HfSiC2 (space group R3m), [0001] axis strained by +2.25%, remaining dimensions unchanged | DFT-PBEsol | median energy of the optical transitions: 3.919 eV | energy relative to the unstrained cell: 7.592 meV/atom | uniaxial stress, positive in tension: 8.307 GPa
BaCu2Si (space group P63/mmc) | DFT-r2SCAN | formation energy: -0.29 eV per atom
BaAgNiAl5 (space group Imm2) | DFT (LDA) | density of states within about 0.2 eV of the Fermi level: 0.306 states/eV per atom
NaAlSe2 (space group I4/mcm) | optPBE-vdW | shear modulus (Hill average): 10.45 GPa | Young's modulus (Hill average): 28.11 GPa | elastic constant C11: 34.40 GPa | elastic constant C12: 32.76 GPa | elastic constant C13: 10.76 GPa
TiSi2O6 (space group C2), uniaxial strain ∥ [010]: +3.6% | DFT-HSE06 | computed smallest direct gap: 6.113 eV
PtCuAl6 (space group P-6m2) | PET-OMat-S (machine-learned potential) | elastic constant C11: 106.4 GPa | elastic constant C12: 148.9 GPa | elastic constant C13: 62.24 GPa | elastic constant C33: 163.7 GPa | elastic constant C44: 12.19 GPa
AuIn2Bi (space group R3m) | DFT-PBEsol | volume: 26.0 Å³ per atom
CdIn2HfO6 (space group P-6m2) | DFT-PBEsol | formation energy: -1.87 eV per atom